Simulation summary

With HSE06, we obtain for substitutional Al on an In site near the amorphous Al2O3/amorphous In3GaZn2O8 interface (0.1 Å into the a-Al2O3 from interface 1) (remark: one site in one model; a metastable level; the glass itself may hold the carrier; involves a charge at which the stack's own anions bond to each other; this method missed its lab check) a transition level above valence band of amorphous In3GaZn2O8 (+2/+1) of 1.26 eV.
With r2SCAN, we obtain for Cu on In's site near the interface of amorphous HfO2 on amorphous In3GaZn2O8 (0.6 Å into the amorphous In3GaZn2O8 from interface 2, at a site bonded to 6 O) (remark: one site in one model; one charge is only metastable; the glass itself may hold the carrier; includes a wider rearrangement of the stack; involves a charge at which the stack's own anions bond to each other; not converged with the cell's size) a transition level above valence band of amorphous In3GaZn2O8 (+1/0) of -0.55 eV.